[r2SCAN] Cu2CdSiS4 [Pmn21], C substituting for S (site 2 of 3), 1 in 16: theoretical widest gap near the Fermi level = 1.437 eV, theoretical gap between filled and empty levels = 0.000 eV [lab value: undoped Cu2CdSiS4 (wurtz-stannite, Pmn21): band gap = 2.45 eV (300 K, indirect)]
[r2SCAN] Ru₃V(101̄0) [P6₃/mmc], 9.3 Å thin film: work function = 4.64 eV
[LDA] MoNNa₅O₄ [Cmcm], substitutional Ge on the N site, substitution level 1/4 (remark: doubtful: the moment doesn't fit the electron count, so bands are partly filled on this k-mesh): theoretical widest gap near the Fermi level = 0.906 eV, theoretical gap between filled and empty levels = 0.000 eV
[SOGGA] AlCo₂Ir, thin film exposing the (110) face, approx. thickness 7 Å, Ag instead of the outermost Al: density of states within about 0.2 eV of the Fermi level = 1.329 states/eV per atom, spin polarisation near the Fermi level = -23.97 %, largest spin moment on one atom = 1.257 μB
[PBEsol] rubidium aluminate(110) [I4̄2d], 15.8 Å thin film: ionization potential = 4.73 eV
[r2SCAN] HfNi₂Si [Pmma]: lattice constant a = 4.665 Å, lattice constant b = 3.770 Å, lattice constant c = 6.073 Å, density = 10.07 g/cm³, mean distance to the nearest neighbour = 2.425 Å, shortest distance between two atoms = 2.306 Å
[r2SCAN+SOC] Ba2Mg3Si4 [P-1], Zr substituting for Ba (14-fold site), 1 in 8 (remark: doubtful: it includes the strain energy of another functional's geometry): substitution energy = 2.37 eV
[r2SCAN] Co₂Si₃V [R3m]: lattice constant a = 3.743 Å, lattice constant c = 19.07 Å, density = 5.449 g/cm³, mean distance to the nearest neighbour = 2.307 Å, shortest distance between two atoms = 2.294 Å